Task: estimate the HISS result for an O vacancy near the interface of amorphous SiO2 on β-Ga2O3(-201) (1.0 Å into the β-Ga2O3 from interface 1) (remark: one site in one model; a metastable level in HSE06; the same calculation in HSE06 missed its lab check).
Answer: ε(+1/0) − E_VBM(β-Ga2O3) 2.97 eV